{"compound": "Ti4V2Zn3C3", "space_group": "C2/c", "method": "r²SCAN", "electrons per atom (filled shells, C 2p)": 3.4, "band centre from the Fermi level (filled shells, C 2p) [eV]": -3.84}
{"compound": "Co4Fe3Rh", "space_group": "P4/mmm", "method": "r²SCAN", "log moment slope with log volume": 0.47, "hydrostatic bulk modulus [GPa]": 200}
{"compound": "Ba3In4Mg4", "space_group": "Immm", "method": "r²SCAN", "states at the Fermi level per eV per atom of its element (Ba 5d)": 0.53, "states at the Fermi level per eV per atom of its element (In 5s)": 0.018, "states at the Fermi level per eV per atom of its element (In 5p)": 0.85}
{"compound": "Cs2GeLi2O4", "space_group": "P-1", "method": "r²SCAN", "mean Bader basin volume (Cs) [Å³]": 32.8, "mean Bader basin volume (Li) [Å³]": 3.0, "mean Bader basin volume (Ge) [Å³]": 8.2, "mean Bader basin volume (O) [Å³]": 17.7}
{"compound": "La2NiRhSi4", "space_group": "Amm2", "method": "r²SCAN", "elastic constant (C44) [GPa]": 88.2, "elastic constant (C55) [GPa]": 66.6, "elastic constant (C66) [GPa]": 46.5}
{"compound": "Au2BaIn4Pd", "space_group": "R-3m", "method": "r²SCAN", "bulk modulus [GPa]": 52}
{"compound": "Mg7SrZn5", "space_group": "Imm2", "method": "r²SCAN", "unscreened plasma energy of free electrons [eV]": 5.00, "least unscreened plasma energy over polarisations [eV]": 4.57, "lowest plasmon [eV]": 11.41, "plasmonic quality −ε1/ε2 at 633 nm": 1.2, "sunlight absorbed by an opaque piece [%]": 21, "daylight through a 10 nm film [%]": 19}
{"compound": "Zn(H2SO4)2(HSO4)2", "space_group": "P21/c", "method": "r2SCAN+rVV10", "energy above hull [meV/atom]": 0.0, "cohesive energy [eV/atom]": 4.05, "density [g/cm³]": 2.67}
{"compound": "Rb2NaZn2H5C4O14", "space_group": "P2_1/c", "method": "r2SCAN+rVV10", "distance to the next valence band [eV]": 0.00}
{"compound": "BaCl8Ge2Mn", "space_group": "P-1", "method": "r2SCAN+U+rVV10", "site moments (Mn) [μB]": 4.44}
{"compound": "MoPd2Ti3", "space_group": "Cmmm", "method": "r²SCAN", "formation energy [eV per atom]": -0.46}
{"compound": "Cu2RhZr", "space_group": "I4/mmm", "method": "r²SCAN", "nearest neighbours (Cu–Cu) [Å]": 2.65, "nearest neighbours (Zr–Rh) [Å]": 2.65}